First-principles data

WPdNi2 (I-4m2, No. 119) | MACE-MPA-0 (machine-learned potential) (remark: without LO-TO splitting) | highest-frequency Γ mode without LO–TO splitting 232 1/cm
Na2Li4AcScP4 (C2/m, No. 12) | PET-OMat-S (machine-learned potential) | volume 18.6 Å³/atom
Cd3Zn2STe4 (R3m, No. 160) | DFT (PBEsol) | lowest ω_opt(Γ) (< 0 if imaginary) 22.30 1/cm | average lattice thermal conductivity at 300 K 3.665 W/m·K | κL perpendicular to c at 300 K 4.137 W/m·K | mean κ_lat of the monoisotopic crystal at T = 300 K 3.725 W/m·K
Ca3Sr3As4P2 (P-62m, No. 189), fixed Ba3Sr3As4P2 cell | mTASK | theoretical bandgap 0.80 eV
BaAs2Bi (C2/m, No. 12) | DFT-LDA | E_f -0.58 eV atom⁻¹
SrGaAlSe4 (P4/nbm) | r²SCAN+D3(BJ) | E_f -1.35 eV atom⁻¹
CaIrAl3 (I4mm) | r2SCAN meta-GGA | bulk resistivity at room temperature 22.0 μΩ cm
NaInTe2 (R-3m, No. 166) | PBEsol+D3(BJ) | lowest ω_opt(Γ) (< 0 if imaginary) 67.46 1/cm